Compound & Symmetry & Case & Functional & Remark & a_iso(¹⁷O) [MHz] & ¹⁷O dipolar hyperfine coupling T (A∥ = a_iso + 2T) [MHz] & Oxygen-17 quadrupole coupling constant (QCC) [MHz] & net unpaired spin inside the atomic Voronoi polyhedron [electrons] \\
\hline
alpha-quartz SiO2 & P3221 & P on Si's site next to P on Si's site, charge +1, spin 1/2, about C1 symmetry, nucleus: O with 1 P at 1.56 Å and 1 Si at 1.65 Å, 1.56 Å from the atom with the most spin & PBEsol on HSE06 geometries & this charge is never the stable one & -31.3 & -7.68 & -7.33 & 0.045 \\
baddeleyite-type HfO2 & - & boron in an interstitial position (B_i), charge 0, spin 1/2, about C1 symmetry, nucleus: O with 3 Hf at 2.01 to 2.11 Å, 2.63 Å from the atom with the most spin & DD-PBE0 on HSE06 geometries & this charge is never the stable one & -13.4 & -3.16 & 0.81 & 0.025 \\